Simulation summary

## orthorhombic yttrium trifluoride (Pnma, no. 62), Y-site Ge
DFT-HSE06 results
closest germanium–fluorine distance, charge state +1: 1.77 angstrom
distance of the Ge atom from the lattice site, charge +1: 0.46 angstrom
closest germanium–fluorine distance, charge state -1: 2.20 angstrom
distance of the Ge atom from the lattice site, charge -1: 0.18 angstrom
closest germanium–fluorine distance, charge state -2: 2.29 angstrom
distance of the Ge atom from the lattice site, charge -2: 0.36 angstrom